First-principles data

Compound, Case, Theory, Remark, Shortest O–Hf bond length [Å], Distance from O to its farthest bonded Hf neighbor [Å], Surface–adsorbate O–Si bond length [Å]
bare monoclinic HfO2(-111), "surface O atom (bonded to 2 Hf, and to Si of the adsorbate; level with the adsorbate-free surface's top heavy atom) beside intact adsorbed SiH4, coverage 0.76 per nm²", r²SCAN+rVV10, "at best metastable, as a reacted form is lower", 2.06, 2.19, 1.73